First-principles data

Within self-consistent phonons (a learned potential corrected by PBEsol, on DFT's structure as the potential relaxed it when warm), Ba3O2Te (I4/mmm) (temperature: 1200) is found to have a lowest static frequency in the superlattice at 1200 K by SCPH in a potential corrected to PBEsol of -7 cm⁻¹, a static frequency of the softest mode that doubles the cell at 1200 K by SCPH in a potential corrected to PBEsol of 20 cm⁻¹, a static frequency of the lowest optical mode at Γ at 1200 K by SCPH in a potential corrected to PBEsol of 44 cm⁻¹, an anharmonicity σ at 1200 K by SCPH as relaxed by a learned potential corrected to PBEsol of 0.57, a volume at 1200 K by SCPH in a potential corrected to PBEsol of 29.33 Å³ per atom and a vibrational free energy at 1200 K by SCPH in a potential corrected to PBEsol of -625.5 meV per atom.